First-principles data

* chalcopyrite copper gallium diselenide, ε_biax = +1.6% in the (001) plane, all other strains zero: PET-OMAD-S (machine-learned potential) lowest optical phonon at the zone centre (negative if imaginary) 63.32 cm⁻¹
* CSi3 in P3m1, No. 156: PET-OMAD-S (machine-learned potential) lowest optical phonon at the zone centre (negative if imaginary) 163.2 cm⁻¹
* MoWS4, isolated sheet, biaxial in-plane strain ε = -1%: PET-OMat-S (machine-learned potential) lowest optical phonon at the zone centre (negative if imaginary) 145.6 cm⁻¹
* WTiO5 in Amm2, No. 38: PET-OMat-S (machine-learned potential) lowest optical phonon at the zone centre (negative if imaginary) -367.8 cm⁻¹
* orthorhombic tridymite (silica) in C2221, No. 20, (001) in-plane biaxial strain of -1%: GGA-PBE lowest optical phonon at the zone centre (negative if imaginary) 37.28 cm⁻¹
* carbon, isolated sheet: SevenNet-0 (machine-learned potential) lowest optical phonon at the zone centre (negative if imaginary) 848.1 cm⁻¹
* BeCuAs in P63/mmc, No. 194: PET-MAD-S 1.6 (machine-learned potential) lowest optical phonon at the zone centre (negative if imaginary) -150.3 cm⁻¹
* MgBa2Br6 in P-3m1, No. 164: PET-MAD-S 1.6 (machine-learned potential) lowest optical phonon at the zone centre (negative if imaginary) -152.8 cm⁻¹